Computed values

MgMnPa2O8 (C2) was studied in DFT-r2SCAN, where its hole effective mass at 15° from the normal to the ab plane equals 3.3 m_0, its m_h at 15° to [100] equals 5.0 m_0 and its effective mass of holes in the b direction equals 6.7 m_0.
Within DFT-r2SCAN, Y5IrGe2 (Pnma) is found to have an EFG V_zz (Ge) of 4.58 ×10²¹ V/m², a η_Q(Ge) of 0.32, a Ge quadrupolar coupling magnitude of 21.7 MHz and a highest ν_NQR(Ge) of 3.59 MHz.